Calculated properties

ωB97M-V//ωB97X-D3(BJ) gives gaseous Ga(OH)(Me-amd)2 (name: bis(N,N'-dimethylacetamidinato)(hydroxo)gallium) a N 2p share of the orbital emptied by vertical ionization of 87 %, a H 1s share of the orbital emptied by vertical ionization of 10 % and a root-mean-square radius of the orbital emptied by vertical ionization of 1.8 Å.